{"formula": "CoAu2AgIn", "sg": "P3m1", "xc": "PBEsol", "DOS near EF (about ±0.2 eV) [states/eV per atom]": 0.874, "electron spin polarization in an energy window around EF [%]": -52.23, "Hill shear modulus [GPa]": 24.24, "Young's modulus (Voigt–Reuss–Hill average) [GPa]": 68.14, "stiffness matrix element C11 [GPa]": 158.3, "stiffness matrix element C12 [GPa]": 124.0}
{"formula": "orthorhombic ZrSi2C3", "sg": "Imm2", "xc": "LAK", "remark": "doubtful: it includes the strain energy of another functional's geometry", "formation energy from the elements [eV atom⁻¹]": -0.13}
{"formula": "Sc2RuNi", "sg": "Fm-3m", "xc": "PBEsol", "stiffness matrix element C44 [GPa]": 61.86, "ν_VRH": 0.312, "polycrystalline longitudinal elastic wave velocity vl [km s⁻¹]": 5.741, "transverse wave speed cT in a polycrystalline solid [km s⁻¹]": 2.999, "Debye temperature from elastic constants [K]": 400.2}
{"formula": "Ni2Al", "sg": "I4/mmm", "xc": "LDA", "DOS near EF (about ±0.2 eV) [states/eV per atom]": 0.642, "mean magnitude of the group velocity on the Fermi surface [10⁵ m/s]": 3.840}
{"formula": "In6Sb3Te2Se", "sg": "C2/m", "xc": "MACE-MPA-0 (machine-learned potential)", "bulk modulus B [GPa]": 47}
{"formula": "In3BP4", "sg": "Amm2", "xc": "PBEsol", "remark": "without LO-TO splitting", "highest-frequency Γ mode without LO–TO splitting [cm⁻¹]": 594}
{"formula": "monoclinic Ta2Nb7", "sg": "C2/m", "case": "-1% biaxial strain parallel to (100)", "xc": "HSE12s", "volume per atom [A^3/atom]": 17.8}
{"formula": "monoclinic Ag6Al", "sg": "C2/m", "xc": "GFN1-xTB (tight binding)", "remark": "doubtful: it relaxed to a cell whose proportions differ from the given one's by over 8%; without LO-TO splitting", "highest-frequency Γ mode without LO–TO splitting [cm⁻¹]": 170}
{"formula": "rhombohedral Sc2InAlN4", "sg": "R-3m", "case": "[0001] axis strained uniaxially by +1%", "xc": "r²SCAN", "volume per atom [A^3/atom]": 11.0}
{"formula": "RbCrF6", "sg": "R-3", "case": "-1.2% biaxial strain in the (0001) plane", "xc": "HSE06", "highest spin moment of any atom [μB]": 0.899, "E_strained − E_unstrained [meV per atom]": 0.518, "average in-plane stress (tensile positive) [GPa]": -0.410}
{"formula": "orthorhombic ZnGeO3", "sg": "Amm2", "xc": "HSE06", "min. optical phonon freq. at Γ (imag. as negative) [cm⁻¹]": 66.29}
{"formula": "trigonal PtCuAl", "sg": "P-3m1", "xc": "HSE06", "formation energy from the elements [eV atom⁻¹]": -0.76}